- gaseous GeCl3(OH): PBE0-D3(BJ) min. d(Ge-Cl) (central atom–ligand) 2.105 angstrom, longest Ge-Cl bond length, centre to ligand 2.121 angstrom, d_Ge-O (central atom-ligand bond) 1.742 angstrom, IAO atomic charge at the Ge center 1.21 e, QTAIM charge on the central Ge 2.13 e
- B<sub>2</sub>H<sub>6</sub> on β-Si<sub>3</sub>N<sub>4</sub>(0001) with surface coverages of 6.0 OH/nm² and 6.0 NH/nm², non-dissociative adsorption, θ = 0.67 nm⁻²: r2SCAN+rVV10 (remark: the surface is metastable, as it has a lower form) d<sub>min</sub>(B_ads···O_surf), nonbonded 2.95 angstrom, largest B-H bond length change, adsorbed minus free molecule 0.005 angstrom
- the gas-phase reaction GeMe3(NMe2) → GeMe3 + NMe2: r2SCAN-D4//PBE0-D3(BJ) (remark: not checked against measurements) BDE at 298 K 287.2 kJ mol⁻¹
- F in place of one Rh atom 0.7 Å below the stepped Rh(211) surface, F relaxes off the site: rev-vdW-DF2 (remark: this method missed its lab check on pure metals; metastable, as the impurity lies lower away from the site) formation energy of substitutional F on the Rh site relative to HF(g) − 1/2 H<sub>2</sub>(g) and Rh(s) 1.28 eV, energy change on moving the impurity to this site from an equivalent site 4.5 Å below the surface -2.39 eV
- wet-chemical Si-H bond oxidation by aqueous H<sub>2</sub>O<sub>2</sub> in a SiH(SiH<sub>3</sub>)<sub>2</sub>-H cluster representing silicon, 3 extra explicit H2O, [etchant] = 1 M, one-step oxidation, not the lowest path found: DLPNO-CCSD(T)/CBS//B3LYP-D4 plus ωB97M-V/SMD solvation (remark: this method missed its lab check; a closed shell was kept, though an open one is lower) maximum Gibbs energy rise from the reactants or any minimum to a later transition state at 25 °C 151.5 kJ mol⁻¹
- fivefold-coordinated site on GaF<sub>3</sub>(01-12), ligand transfer F* + Al(CH3)3 → CH3* + AlF(CH3)2, which hands CH3 to a top Ga atom (originally bonded to 5 F), 2.01 nm² surface cell: r2SCAN+rVV10 zero-point vibrational energy correction to the overall reaction energy, separated reactants to separated products 0.04 eV
- step in which adsorbed Ir(CH<sub>2</sub>CHCH<sub>2</sub>)<sub>2</sub> and adsorbed O react to give adsorbed Ir(CH<sub>2</sub>CHCH<sub>2</sub>) and adsorbed CH<sub>2</sub>CH(CH<sub>2</sub>)O on Ir(111): harmonic transition-state theory on RPBE//rev-vdW-DF2 (remark: the barrier may be far too high, as the path may not begin at the reactant's lowest pose; only an estimate, as no saddle converged) log₁₀(k<sub>1</sub>/s⁻¹), forward step, per site with θ = 1 for each adsorbed reactant, T = 200 °C -6.3, log₁₀(k<sub>1</sub>/s⁻¹), forward step, per site with θ = 1 for each adsorbed reactant, T = 300 °C -2.9, log₁₀(k<sub>1</sub>/s⁻¹), forward step, per site with θ = 1 for each adsorbed reactant, T = 400 °C -0.5, log10(k<sub>rev</sub>/s⁻¹) at 300 °C, per site at unit coverages -3.9
- detachment of CH<sub>2</sub>C(CH)CH<sub>2</sub> from the Ru adatom of Ru(CH<sub>2</sub>C(CH)CH<sub>2</sub>)* on Ru(10-15), with CH<sub>2</sub>C(CH)CH<sub>2</sub> remaining on the surface: optB88-vdW//rev-vdW-DF2 (remark: this method puts whole depositions too far uphill) Δ<sub>r</sub>E for separately adsorbed species -0.07 eV